Formula  System  Functional  Remark  Result
free-standing (110) slab of tetragonal (P42/nmc) Hf₀.₅Zr₀.₅O₂ with 4 cation layers  indexed on a 3.6 × 3.6 × 5.2 Å cell, Hf and Zr in alternate planes, in-plane lattice relaxed, with areas as cut, bare, held to its symmetry  PBEsol in Quantum ESPRESSO on r2SCAN+rVV10 geometries  not checked against measurements; keeps its phase only while its symmetry is held  surface energy σ (mean of both faces) 1.97 J m-2
GaN(11-20) surface without adsorbates  reaction Mg(C5H5)2(g) → MgC5H5* + C5H5* (dissociative adsorption; MgC5H5 goes to the Ga atom and C5H5 to the N atom) at two top atoms that surface each other across a trough (bare Ga and bare N), periodic surface cell, 1.14 nm²  r2SCAN+rVV10  one fragment hasn't reached its own site  change in the product's energy relative to the separated reactants on including ZPE 0.05 eV
amorphous In-Ga-Zn-O (In:Ga:Zn = 3:1:2)  O atom (bonded to 2 In and 2 Zn; 3.37 Å from the defect) at interstitial H (charge -1; as a hydroxyl; nearest metals Zn at 2.4 Å, Zn at 2.4 Å, Zn at 2.6 Å, In at 2.6 Å and In at 2.7 Å)  r2SCAN  not checked against measurements; a learned potential made the glass; it may ionize in a larger cell; metals trap two of the electrons, and in HSE06 such forms are almost never as stable as charge +1; without the cell's charged background, about 0.2 eV higher per unit of positive charge; with the core hole its sign may differ  initial-state contribution to the O 1s binding energy shift from the average over O atoms in the defect-free film -0.16 eV; initial-state O 1s core-level shift (CLS) from the same atom's binding energy in the pristine structure -0.01 eV
Mo(110) with one threefold-site O atom per two top-layer Mo atoms (2×1 periodicity)  surface Mo atom (bonded to H, O and 10 Mo; 1.2 Å below the adsorbate-free surface's top heavy atom) beside reacted CF3COOH (split into C2F3O2 (on Mo) and H (on Mo)), θ = 0.89 nm⁻²  r2SCAN ΔSCF on r2SCAN+rVV10 geometries  its lab check passed, but had no case like this; other products may be lower  Fermi-referenced Mo 3d5/2 XPS binding energy calibrated to a single measured peak 228.11 eV; ΔBE(Mo 3d5/2) vs. the substrate peak 0.22 eV; initial-state component of the Mo 3d5/2 binding energy shift with respect to the substrate line 0.32 eV; final-state contribution to the Mo 3d5/2 core-level shift relative to the substrate peak -0.10 eV